Calculated properties

When an ordered monolayer of the thiol C11H24S (R-SH → RS* + ½ H2, R = undecyl) on Ag(111) (clean surface) (coverage 3.97 molecules nm⁻², 2 per surface cell) is calculated with BEEF-vdW on rev-vdW-DF2 geometries (remark: not checked against measurements), the φ (uncoated substrate) is 4.67 eV.

We ran ωB97M-V//r2SCAN+rVV10 on the reaction Co* + 2 Cl* + 2 CH4(g) → Co vacancy + Co(CH3)2(g) + 2 HCl(g) at a top Co atom (originally bonded to 5 Cl) on CoCl₂ surface with (101̄4) orientation (surface area of 1.49 nm² per cell) (remark: r2SCAN+rVV10 missed its lab check on which materials etch) and found that its overall reaction energy per removed atom is 7.10 eV.

We ran DFT (PBEsol) on V_{Pt} in Pt₂Al₃ (space group P3̄m1) (remark: the same calculation in r2SCAN missed its lab check on diffusion in compounds) and found that its activation energy for migration within the ab plane is 2.53 eV and its basal-plane diffusion activation energy Q, E_f + E_m, stoichiometric composition at 300 °C is 4.05 eV.

When the etch step (*O)SiF3 + NH3(g) → *OH + SiF3(NH2)(g) (NH3 breaking the last Si-O back bond; once the site has reacted with 1 HF) on (0001) face of alpha-quartz SiO₂ bearing 9.7 geminal silanols per square nanometer (simulation cell of 1.44 nm²) is calculated with HSE06-D3(BJ)//r2SCAN+rVV10, the calculated thin-slab energy gap before the reaction step, taking surface states into account is 7.45 eV, the HOMO level of the slab before the etch step (E_vac = 0) is -9.12 eV, the energy of the lowest unoccupied state of the initial slab, referenced to vacuum is -1.66 eV, the calculated E_LUMO − E_HOMO of the reacted thin slab (surface states counted, any gas product removed) is 7.26 eV, the highest occupied eigenvalue of the reacted slab, referenced to the vacuum level, with no gas-phase products present is -8.94 eV and the position of the slab's lowest empty electronic level after the step and loss of any gaseous product (vacuum level set to zero) is -1.69 eV.

When C_{P} in zincblende AlP (space group F4̄3m) (q = -1, n_def = 1 × 10²⁰ cm⁻³, no scattering by free carriers) is calculated with HSE06 (partly with r2SCAN force constants) + T-matrix and Boltzmann transport (remark: the same calculation in r2SCAN missed its lab check on dopants that give free carriers), the mean inverse phonon lifetime at 1 THz from the defect mass difference alone is 0.016 ns⁻¹, the mean inverse phonon lifetime at 1.5 THz from the defect mass difference alone is 0.085 ns⁻¹, the mean inverse phonon lifetime at 2 THz from the defect mass difference alone is 0.28 ns⁻¹, the mean inverse phonon lifetime at 3 THz from the defect mass difference alone is 1.8 ns⁻¹, the mean inverse phonon lifetime at 4 THz from the defect mass difference alone is 8.5 ns⁻¹ and the mean inverse phonon lifetime at 6 THz from the defect mass difference alone is 25 ns⁻¹.

We ran PBE0-D3(BJ)//ωB97X-D3(BJ) on gaseous CF3COF (name: trifluoroacetyl fluoride) (remark: not checked against measurements) and found that its anion vertical electron detachment energy (VEDE) is 1.98 eV.

We ran PBE0-D3(BJ)/SMD//B3LYP-D4 on the aqueous cleavage of the Si-O bond of Si(OSi(OH)3)2(OH)-OSi(OH)3 (a cluster model of SiO2) by HF2⁻ (3 additional explicit water molecules, 1 M etchant, associative mechanism) (remark: this method missed its lab check; the change with temperature is unreliable) and found that its log10 k (Eyring, per bond, k in s⁻¹, 80 °C, 1 M etchant) is 4.0.

We ran PBEsol on r2SCAN+rVV10 geometries on a substrate-free HfO₂ film 6 cation layers thick, cut parallel to the (110) plane of the tetragonal P42/nmc crystal (2 adsorbed NH₃ per face per 26 Å² surface unit cell, indices based on a 3.6 × 3.6 × 5.2 Å unit cell) (remark: not checked against measurements) and found that its energy of the parent bulk crystal relative to the bulk monoclinic (P21/c) phase is 134.8 meV per cation.

We ran HSE06 hybrid DFT on the (V_{O}–Mg_{Zr}) defect complex in m-ZrO₂ (lowest-energy configuration for each charge state) (remark: its two charges lie on unlike sites or axes; not checked against measurements) and found that its (−2/−1) charge transition level above the VBM is 4.91 eV, its linear pressure coefficient of ε(-1/-2) − E_VBM is 6 meV/GPa and its pressure derivative of the (-1/-2) level depth below the conduction-band minimum is -10 meV/GPa.

We ran RPBE on atomic oxygen on the bare RuAl(110) surface (surface concentration 1.00E14 cm-2) (remark: the same calculation in r2SCAN+rVV10 missed its lab check) and found that its E_ads (negative for stable adsorption) is -5.63 eV and its E(adsorbate/surface) − E(surface) − ½E(O₂) is -2.73 eV.

When Yb-doped wurtzite AlN with Yb on 4.17% of cation sites (fully relaxed, one Al₄₆Yb₂N₄₈ SQS, uniform switching through the layered hexagonal (P6_3/mmc) structure) is calculated with DFT-LDA (remark: the same calculation in r2SCAN+rVV10 missed its lab check; real films switch at far lower fields), the theoretical intrinsic coercivity from the steepest slope of the polarization-reversal path, forward is 26.4 MV/cm and the E_c (intrinsic, max. path slope, backward) is 26.4 MV/cm.

We ran ωB97X-D3(BJ) on the transition-state structure for vapor-phase formation of W(NH₂)Cl₄ and SiCl(OSiH₃)₃ from WCl₅ and Si(NH₂)(OSiH₃)₃ (doublet path; second reactant: a molecular model of an amino group on oxide; surface modeled: silicon oxynitride) and found that its imaginary frequency ν‡ (absolute value) is 217 cm^-1, its Hirshfeld charge of the first reactant fragment is 0.00 e and its net spin population on the first reactant fragment is 1.00.

When Zr_{Mg} in MgO (charge state +2, free-carrier scattering neglected, defect concentration 1 × 10²⁰ cm⁻³, T = 300 K, RTA) is calculated with r2SCAN + T-matrix and Boltzmann transport (remark: this method missed its lab check on dopants that give free carriers; the defect's scattering is probably a little low), the phonon frequency f_50 at 50% of the accumulated κ_ph is 6.0 THz and the phonon mean free path Λ corresponding to a normalized cumulative thermal conductivity of 50% is 28 nm.

When magnesium- and tungsten-codoped wurtzite AlN, with 6.25% and 2.08% of cation sites occupied, respectively (cell and ions relaxed to zero stress, single Al₄₄Mg₃WN₄₈ SQS cell) is calculated with r2SCAN meta-GGA (remark: not checked against measurements), the unit-cell dimension a is 3.133 Å and the lattice constant c is 4.993 Å.

We ran rev-vdW-DF2 on the BH₂Cl/Mo(110) adsorption system (remark: this method missed its lab check on binding energies) and found that its harmonic ΔG_ads at 200 °C, 10 Pa is -1.45 eV, its harmonic ΔG_ads at 300 °C, 10 Pa is -1.19 eV and its harmonic ΔG_ads at 400 °C, 10 Pa is -0.93 eV.

We ran B3LYP-D4/C-PCM on aqueous-phase scission of the germanium–oxygen bond in GeCl(OH)₂-OGeH₃ (a molecular model for GeO₂) by HCl (associative mechanism, 3 additional explicit waters, preformed etchant complex at 1 mol/L) (remark: this method missed its lab check) and found that its Gibbs free energy rise ΔG (25 °C, between the two barrier-defining points of ωB97M-V) is 26.1 kJ mol⁻¹.

When imidazole adsorbed on bare (110) face of tungsten (A = 1.13 nm² per cell) is calculated with r2SCAN+rVV10, the adsorption-induced change in cell dipole moment, positive with the positive end outward is 0.58 e Å, the change in work function upon adsorption is -0.94 eV, the ΔZPE for adsorption is -0.04 eV and the molar entropy of adsorption (harmonic) at 250 °C and 1 bar is -208 J/(mol K).

When the aqueous half-reaction [Fe(C2H5NO2)(OH)(H2O)4]²⁺ + e⁻ ⇌ [Fe(C2H4NO2)(H2O)4]⁺ + H2O (ligand, in any protonation state: glycinate) is calculated with r2SCAN-D4/SMD//B3LYP-D4 with no outer waters and a literature proton hydration energy (remark: the same calculation in ωB97M-V/SMD missed its lab check; the method's mean absolute error on like measurements is 0.26 V), the standard redox potential (vs. SHE) is 0.34 V.

When the band of the rock of NH2 bonded to N and Ru (mixed with the twist of NH2 bonded to N and Ru; one mode per cell) at the reacting site after the step N2H4 → NHNH2* + H* (N2H4 dissociates at a bond to H) on bare Ru(0001) (1.0 nm² cell) is calculated with DFT (PBEsol) (remark: such values missed their lab check in r2SCAN+rVV10; the product may have lower forms), the harmonic vibrational frequency is 599 cm^-1.

When Ni₂CuSb (space group Fm3̄m) (r2SCAN-relaxed structure) is calculated with r2SCAN + spin-orbit coupling (remark: the lattice has imaginary phonons at 295 K in one or more functionals), the ρ₀λ figure of merit in the constant-mean-free-path approximation is 7.62 ×10⁻¹⁶ Ω m².

When SiGe oxide etching by OH⁻(aq) (cluster Ge(OH)₂F-OSiH₃, Ge-O bond broken) (3 additional explicit water molecules, 1 M etchant, associative mechanism) is calculated with ωB97M-V/C-PCM//B3LYP-D4 (remark: this method missed its lab check), the free energy of the pre-reaction complex with respect to the isolated reactants at 25 °C is -29.7 kJ mol⁻¹, the G_rel of the 1st TS (Ge–O formation with 2-fold H transfer, 25 °C, separated reactants as reference) is -3.5 kJ mol⁻¹, the Gibbs free energy change for forming the intermediate adduct from the separated reactants at 25 °C is -73.9 kJ mol⁻¹, the free energy of the second transition state (Ge–O bond breaking) relative to the isolated reactants at 25 °C is -22.0 kJ mol⁻¹ and the ΔG(separated reactants → product complex) at 25 °C is -60.1 kJ mol⁻¹.

We ran r2SCAN meta-GGA on an O atom (bonded to 2 In and 1 Ga; 3.17 Å from the defect) at an O vacancy (charge 0; the missing O was bonded to 3 In; nearest metals In at 1.3 Å, In at 1.9 Å, In at 2.5 Å, In at 3.6 Å and In at 3.6 Å) in amorphous mixed oxide of indium, gallium and zinc in the atomic proportions 10:1:1 (remark: such values missed their lab check; a learned potential made the glass; includes a lasting rearrangement of the glass) and found that its oxygen-17 quadrupolar coupling C_Q is 5.43 MHz and its electric-field-gradient (EFG) asymmetry η is 0.86.

We ran rev-vdW-DF2 on the sublimation reaction 2 VOF₃(s) → V₂F₆O₂(g) (layered P21/c structure, 4 f.u. per primitive cell) (remark: this method missed its lab check on differences between like compounds; probably too high, as the crystal has no thermal expansion or disorder; the volume may be wrong, to judge by measurements) and found that its molar entropy of sublimation at T = 298 K and p = 1 bar is 218 J/(mol K).

When an O atom (bonded to 1 In and 3 Zn at 1.93 to 2.10 Å) in amorphous In-Zn oxide (In:Zn = 1:3) (defect-free, quenched sample 1) is calculated with r2SCAN with semicore states (remark: such values missed their lab check; a learned potential made the glass), the oxygen-17 quadrupolar coupling C_Q is -1.82 MHz.

When the second transition state in the aqueous oxidation of the Si-Ge bond of Si(GeH3)(OH)2-GeH3 (a cluster model of SiGe) by HOCl (3 further explicit waters, etchant at 1 mol/L, multistep oxidation; at this point: Ge-O forms, Si-Ge breaks and O-Cl breaks) is calculated with ωB97M-V/SMD//B3LYP-D4, the Wiberg bond index of the Si–Ge bond to the leaving group is 0.74, the IAO partial charge of the central Si is 1.24 e and the partial charge on the leaving germanium from intrinsic atomic orbital analysis is 0.14 e.

When slip by [1-10] on (112) in TaP (space group I4₁md) (slip between atomic layers separated by 1.81 Å) is calculated with r2SCAN meta-GGA (remark: not checked against measurements), the unstable stacking-fault energy, relaxed only along the normal is 3142 mJ/m², the fractional slip displacement at the energy maximum, relaxed only along the plane normal is 0.5 and the peak restoring shear stress from the GSFE curve, normal-only relaxation is 27.50 GPa.

We ran HSE06 hybrid DFT on Znᵢ in Cu₂O (space group Pn3̄m) (remark: a lower state may be missing; spin-orbit coupling matters here, and is left out; this method missed its lab check) and found that its (0/+1) charge transition level above the VBM is 1.03 eV and its (0/+1) charge transition level below the CBM is 1.00 eV.

We ran CCSD(T)//ωB97X-D3(BJ) on the gas-phase dedimerization of (AlF₃)2 to 2 AlF₃ (remark: not checked against measurements) and found that its bond dissociation energy at 0 K is 2.13 eV.

We ran rev-vdW-DF2 on chain-C6 adsorbed on Si-terminated MnP-type RhSi(011) (axes b < a < c) (chain-C6: a chain of bare carbon atoms) and found that its total net Bader charge summed over the adsorbate atoms is -2.50 e, its work function change upon adsorption at one adsorbate per 1.58 nm² is 0.24 eV and its ω_max of the adsorbate (harmonic) is 2037 cm^-1.

We ran r2SCAN meta-GGA on an O atom (bonded to 2 In, 1 Ga and 1 Zn; 3.82 Å from the defect) at an O vacancy (charge 0; the missing O was bonded to 2 In, 1 Ga and 1 Zn; nearest metals In at 2.1 Å, Zn at 2.2 Å, In at 2.3 Å, Ga at 2.4 Å and Zn at 3.3 Å) in amorphous InGaZnO4 (remark: such values missed their lab check; a learned potential made the glass) and found that its oxygen-17 quadrupolar coupling C_Q is 1.58 MHz and its electric-field-gradient (EFG) asymmetry η is 0.10.

When wurtzite AlN with silicon substituted on 12.5% of cation sites and a compensating cation-vacancy concentration of 4.17% of cation sites (fully relaxed, single Al₄₀Si₆N₄₈ SQS, single domain) is calculated with HSE06 hybrid DFT (remark: the same calculation in r2SCAN+rVV10 missed its lab check), the d33 is 5.5 pm/V, the d31 is -2.1 pm/V, the d15 is -2.7 pm/V and the effective d33,f of a film clamped by its substrate, along c is 4.24 pm/V.

When I adatom overlayer on Co/Si-terminated CoSi₂(110) (in-plane cell area 1.21 nm²) is calculated with RPBE//rev-vdW-DF2 (remark: not checked against measurements), the mean reaction energy per adsorbate for forming the adlayer from I2(g), at 5.8 nm⁻² is -0.90 eV, the mean reaction energy per adsorbate for forming the adlayer from I2(g), at 6.6 nm⁻² is -0.80 eV and the mean reaction energy per adsorbate for forming the adlayer from I2(g), at 7.4 nm⁻² is -0.72 eV.